Simulation summary

ZnIn2GeO6 (space group R3) by MACE-MPA-0 (machine-learned potential) (remark: without LO-TO splitting) → highest optical phonon frequency at Γ 602 cm^-1
AlB₄As₅ (space group R3m, No. 160) by PET-MAD-S 1.6 (machine-learned potential) (remark: without LO-TO splitting) → highest optical phonon frequency at Γ 673 cm^-1
W3MoN4 (space group Pm) by PET-MAD-S 1.6 (machine-learned potential) (remark: without LO-TO splitting) → highest optical phonon frequency at Γ 719 cm^-1
Na₂UO₄ (sodium monouranate) (space group I4/mmm, No. 139) by r2SCAN meta-GGA (remark: without LO-TO splitting) → highest optical phonon frequency at Γ 738 cm^-1
Sc2RhAu (space group P4/mmm) by MACE-MPA-0 (machine-learned potential) (remark: without LO-TO splitting) → highest optical phonon frequency at Γ 218 cm^-1
ZnGaAlSeTe₃ (space group P1, No. 1), with the lattice vectors of ZnInAlSeTe₃ by HSE12 (remark: without LO-TO splitting) → highest optical phonon frequency at Γ 330 cm^-1
ordered Mg₀.₅Cd₀.₂₅Zn₀.₂₅Te (space group Pmm2, No. 25), shear strain of +1.12% between the [010] and [100] directions by DFT (PBEsol) (remark: without LO-TO splitting) → highest optical phonon frequency at Γ 264 cm^-1
Ti3Mo2Ni (space group P4/mmm) by PET-OMat-S (machine-learned potential) (remark: without LO-TO splitting) → highest optical phonon frequency at Γ 262 cm^-1